First-principles data

ωB97M-V//ωB97X-D3(BJ) gives the gas-phase dissociation HfH(NMe2)3⁻ → Hf(NMe2)3 + H⁻ (remark: not checked against measurements; more diffuse functions might bind the anion more; the ion is at best metastable) a dissociation energy at 0 K of 2.19 eV. ωB97M-V//ωB97X-D3(BJ) gives the GaF + Br⁺ dissociation channel of isolated GaFBr⁺ (remark: not checked against measurements) a dissociation energy at 0 K of 4.48 eV.